When an In atom (bonded to 5 O; 2.64 Å from the defect) at interstitial H (charge +1; as a hydroxyl; nearest metals In at 2.6 Å, Zn at 2.7 Å, Zn at 2.7 Å, Zn at 2.7 Å and Ga at 3.3 Å) in a-InGaZnO4 (low density, 5.24 g/cc) is calculated with LAK on r²SCAN geometries (remark: such values missed their lab check, which had only other elements; a learned potential made the glass), the nuclear quadrupole interaction constant C_Q(¹¹⁵In) is 209 MHz.
We ran rev-vdW-DF2//r²SCAN+rVV10 on the reaction O-H* + SnMe4 → O-SnMe3* + CH4 (first ligand exchange) on hydroxylated wurtzite ZnO(0001), with 5.6 bridging OH per nm² (1.08 nm² cell) (remark: r2SCAN+rVV10 missed its lab check on barriers; the polar slab has an unscreened field) and found that its E_a from the adsorbed state is 0.72 eV, its transition-state energy relative to the separated reactants is 0.35 eV, its E_b,rev referenced to the adsorbed products is 1.29 eV and its overall energy barrier including desorption (largest rise from any state to a later one) is 0.72 eV.
When the gas-phase reaction of Pt(CH3)2 with N2H4 giving the oxidative-addition product Pt(CH3)2(NH2)2 is calculated with transition-state theory with Eckart tunneling on PW6B95-D3(BJ)//ωB97X-D3(BJ) (remark: the same calculation in ωB97M-V missed its lab check on rates; spin-contaminated; may be far slower at low pressure), the log₁₀ of the second-order rate constant (cm³ molecule⁻¹ s⁻¹) in the infinite-pressure limit at 100 °C is -23.1, the log₁₀ of the second-order rate constant (cm³ molecule⁻¹ s⁻¹) in the infinite-pressure limit at 200 °C is -21.2, the log₁₀ of the second-order rate constant (cm³ molecule⁻¹ s⁻¹) in the infinite-pressure limit at 300 °C is -20.0 and the log₁₀ of the second-order rate constant (cm³ molecule⁻¹ s⁻¹) in the infinite-pressure limit at 400 °C is -19.0.
We ran DFT (r2SCAN) on a missing In atom complexed with a H interstitial defect in zincblende indium phosphide (space group F-43m, cubic) (charge -2, C3v symmetry, local vibrational mode: the highest of 3, mainly a stretch of P-H) and found that its anharmonic fundamental wavenumber without mode coupling is 2251 cm⁻¹, its anharmonic wavenumber of the first overtone is 4393 cm⁻¹, its anharmonic fundamental ν_01 after H → D isotopic substitution is 1639 cm⁻¹, its ν(H)/ν(D) (anharmonic) is 1.374 and its relative anharmonic correction to the harmonic frequency is -4.5 %.
When the gas-phase dissociative electron attachment e⁻ + SiMe3F → SiMe3 + F⁻ is calculated with CCSD(T)//ωB97X-D3(BJ) (remark: not checked against measurements), the thermodynamic threshold energy at 0 K is 3.55 eV.
When the etch step (*Si)(*SiH)2SiH + HCl(g) → (*SiH)2SiHCl + *SiH (HCl breaking the Si-Si back bond) on Si(110), with one H on each top Si atom (1.25 nm² cell) is calculated with r²SCAN+rVV10 (remark: its k-points omit Γ, so the gap may be too wide), the position of the slab's highest filled level prior to reaction, with the vacuum level set to zero is -5.31 eV and the vacuum-aligned LUMO level of the starting slab is -3.23 eV.
When the reaction H2O* → OH* + H* on Ru(0001) precovered with 1.3 PhEt per nm² (1.59 nm² cell, PhEt: ethylbenzene) is calculated with optB88-vdW//rev-vdW-DF2 (remark: the same calculation in rev-vdW-DF2 missed its lab check on clean surfaces' barriers), the E_TS − E_IS, with the adsorbed reactant as initial state is 0.62 eV and the reverse activation energy relative to the separately adsorbed products is 1.09 eV.
We ran PBE0-D3(BJ)//ωB97X-D3(BJ) on the gas-phase dissociative ionization e⁻ + IrMeCl2 → IrMeCl⁺ + Cl + 2 e⁻ (remark: not checked against measurements) and found that its thermodynamic threshold energy at 0 K is 12.24 eV.